a shorted capacitor of tetragonal (P4mm) BaTiO3 (001) between Pt(001) electrodes, 17 cation planes thick, ending in TiO2, fcc Pt strained to fit the film, abrupt single-domain model, with Al in place of all the outermost cations at its top interface, polarized toward the top interface, reached by spontaneous reversal from the opposite polarity, planes counted from the interface that the polarization points away from | r²SCAN+rVV10 (remark: not checked against measurements) | plane-resolved DOS at E = E_F in cation plane no. 7 0.00053 per eV per cation | plane-resolved DOS at E = E_F in cation plane no. 8 1.7e-05 per eV per cation | plane-resolved DOS at E = E_F in cation plane no. 9 0.0020 per eV per cation | plane-resolved DOS at E = E_F in cation plane no. 10 7.6e-05 per eV per cation | plane-resolved DOS at E = E_F in cation plane no. 11 0.0095 per eV per cation | plane-resolved DOS at E = E_F in cation plane no. 12 0.00030 per eV per cation